DFT results

formula  symmetry  system  method  valence band maximum below the vacuum level [eV]
ordered Cd0.5Zn0.5Se  #156  (11-20) face, 8.3 Å thick layer  vdW-DF2  6.16
zinc-blende BP  #216  (110) face, 20.8 Å thick layer  GGA-PBEsol  5.47